Calculated properties

Crystal & Symmetry & System & Method & Remark & Net spin moment of the cell [μB] & Largest spin moment on one atom [μB] \\
\hline
KMgH3 & Pm-3m & Ba substituting for K, 1 in 8 & r2SCAN meta-GGA & doubtful & 0.333 & 0.012 \\
HfZrTi$_{2}$O$_{8}$ & Pm, No. 6 & substitutional phosphorus impurity at the oxygen site (site 7 of 8), 1/16 substitution & r2SCAN meta-GGA & - & 1 & 0.358 \\
Pb2ZrGeO6 & I4mm & N substituting for O (site 3 of 3), 8.33% N & mBJ & - & 1 & 0.730 \\
zinc aluminate spinel & Fd$\bar{3}$m, No. 227 & substitutional lithium impurity at the zinc site, 1/4 substitution & PBE+D3 & doubtful & 0.000 & 0.000 \\
CdZnSn$_{2}$O$_{6}$ & R3, No. 146 & substitutional indium impurity at the tin site (site 1 of 2), 1/8 substitution & DFT (PBEsol) & - & 0.995 & 0.079 \\
AlBNP & P3m1, No. 156 & neutral boron-on-phosphorus antisite defect, biaxial ε$_{∥}$ = -1%, (0001) plane in the ordered lattice's basis, cell size 36 atoms & HSE03 & doubtful & 0.500 & 0.091 \\
Mg$_{2}$SnGeO$_{6}$ & R3, No. 146 & neutral germanium vacancy, supercell size: 40 atoms & DFT (PBE) & - & 4 & 0.528 \\
Ga$_{2}$AlP$_{3}$ & P3m1, No. 156 & neutral gallium self-interstitial, supercell size: 36 atoms & rSCAN & doubtful & 0.001 & 0.000 \\